| Crystal | System | Functional | Remark | O 1s binding energy shift referenced to the average in defect-free monoclinic ZrO2(010) at 3–5.5 Å from the metal [eV] |
|---|---|---|---|---|
| monoclinic ZrO2(010) between TiN(001) electrodes with 5.5 more O per nm² | O atom (bonded to 3 Zr at 2.08 to 2.24 Å and 1 La at 2.34 Å; bonded to the added La; 4.6 Å into the monoclinic ZrO2(010) from the electrode's outer plane) at La on Zr's site (2.8 Å into the monoclinic ZrO2(010) from the electrode's outer plane) in a stack | LAK ΔSCF on r²SCAN geometries | atoms' shifts narrowly missed their lab check; one small model of the interface; includes a wider rearrangement of the stack; the shift's zero is unsure by a few tenths of an eV | -0.01 |